Task: estimate the r2SCAN result for the Ga-Y pair (GaHf–YZr) in HfO$_{4}$Zr (space group Pc) (polar o-phase, (001) planes stacked Hf/Zr/Hf/Zr, q = 0) (remark: such values missed their lab check).
Answer: initial-state O 1s core-level shift ΔE$_{B}$ with respect to the perfect crystal for the atom at 4.0 Å from the defect centre -0.17 eV